Simulation summary

formula; symmetry; functional; remark; result
ordered In0.5Ga0.5Sb; No. 156; PBEsol+D3(BJ); -; atomic volume 30.4 Å³/atom
ordered Hf0.5Zr0.5Cl4; No. 3; PBE+D3(BJ); -; "a-axis length 6.193 angstrom; b lattice parameter 7.394 angstrom; cell parameter along the c axis 6.318 angstrom; mass density 3.351 g/cm³; mean distance to the closest neighbouring atom 2.386 angstrom; angle between the a and c axes of the conventional cell 108.6 degrees"
NbMoCo4; No. 216; PBE; doubtful: it includes the strain energy of another functional's geometry; E_form -0.04 eV atom⁻¹
ordered ZnSe0.25Te0.75; No. 156; PBE; -; m_e* 0.09 m_0